First-principles data

phonons at Γ and the response to a field (r2SCAN) run on Li3Ti4Ir4CuSi4 in P-43m, temperature: 900, bands: hse06, carriers: holes, doping: 19 finished: static permittivity, as AMSET was given it = 34.0, polar phonon's effective energy = 28 meV
r2SCAN meta-GGA run on HgZnSiO4 in I-4 finished: density-of-states mass of the electrons = 0.34 mₑ, density-of-states mass of the holes = 5.41 mₑ, electron mass in the lightest direction = 0.35 mₑ, electron mass in the heaviest direction = 0.36 mₑ, distance from the electrons' edge to the other spin's = 0.00 eV, holes' least distance to the next band, among the states near their edge = 0.24 eV
r2SCAN meta-GGA run on LaCoSn in P4/nmm finished: formation energy = -0.5 eV per atom
r2SCAN meta-GGA run on Zr6ReOs2 in Cmcm, (010) surface plane finished: work function = 3.0 eV
r2SCAN+U run on CaMn(CO3)2 in R-3 finished: density = 3.17 g/cm³, energy above competing phases = -1 meV/atom [experiment: density 3.12 g/cm³ (kutnahorite, dolomite type, specific gravity)]
r2SCAN meta-GGA run on Cr2S3 in R-3c, temperature: 300 (remark: without scattering by spins) finished: lattice thermal conductivity in its best direction at 300 K by the Boltzmann equation in r2SCAN = 29.43 W/(m K), mean lattice thermal conductivity with one isotope of each element at 300 K by the Boltzmann equation in r2SCAN = 25.43 W/(m K), lattice thermal conductivity along a at 300 K by the Boltzmann equation in r2SCAN = 22.42 W/(m K), lattice thermal conductivity along b at 300 K by the Boltzmann equation in r2SCAN = 22.42 W/(m K), lattice thermal conductivity along c at 300 K by the Boltzmann equation in r2SCAN = 29.43 W/(m K) [experiment: Cr2S3 (phase not stated): thermal conductivity 2.43 W/(m K)]
r2SCAN meta-GGA run on MnGeO4 in Cmmm finished: density = 5.72 g/cm³, energy above competing phases = 5 meV/atom, cohesive energy = 4.99 eV/atom
r2SCAN meta-GGA run on CoO2 in Pnnm finished: shear modulus = 144 GPa, Young's modulus = 362 GPa
r2SCAN+rVV10 run on Ca2PtInGaAs3 in P3m1 finished: net magnetic moment = 0.0 μB per atom
r2SCAN+rVV10 run on BaAl2Sb4 in C2/m finished: net magnetic moment = 0.0 μB per atom
r2SCAN, from the optical spectrum run on Bi3MgZn2O8 in P-1 finished: plasma energy of the free electrons = 1.32 eV
r2SCAN+rVV10 run on MgS in P63/mmc finished: lattice thermal conductivity along a at 300 K by the Boltzmann equation in r2SCAN = 13.96 W/(m K), lattice thermal conductivity along b at 300 K by the Boltzmann equation in r2SCAN = 13.96 W/(m K), lattice thermal conductivity along c at 300 K by the Boltzmann equation in r2SCAN = 28.54 W/(m K), free path beyond which half of the heat is carried at 300 K by the Boltzmann equation in r2SCAN = 47.9 nm, mean lattice thermal conductivity with one isotope of each element at 300 K by the Boltzmann equation in r2SCAN = 19.24 W/(m K), share of the heat-carrying phonons' scattering that is by four-phonon collisions at 300 K by the Boltzmann equation in r2SCAN = 12.4 %